First-principles data

Mg3PdIn in C2/m, (100) surface, 10.2 Å film by SCAN+rVV10 (remark: doubtful) => density of states within about 0.2 eV of the Fermi level 0.368 states/eV per atom
monoclinic ordered Bi₂Te₂.₂₅S₀.₇₅ in #6 by MACE-MPA-0 (machine-learned potential) (remark: doubtful: it includes the strain energy of another functional's geometry) => energy of formation -0.22 eV/atom
V2S3 in R-3c, (10-11) surface, 4.6 Å film by HSE06 => net moment 0.40 μB/atom
(0 0 1)-oriented tetragonal YAu₂ surface in #139, 13.4 Å film by r2SCAN => density of states within about 0.2 eV of the Fermi level 0.620 states/eV per atom